DFT (r2SCAN) predicts that Th4P3N2 (C2/m) has a reflectance (450 nm) of 34 %, a reflectance (550 nm) of 34 %, a reflectance (633 nm) of 33 % and a reflectance (650 nm) of 33 %.